Simulation summary

Compound	Space group	Functional	Formation energy [eV per atom]
Ag2HgSnSe2S2	C2	r²SCAN+D3(BJ)	-0.31
In2Al2N3P	P3m1	rMS-RPBEl	-0.28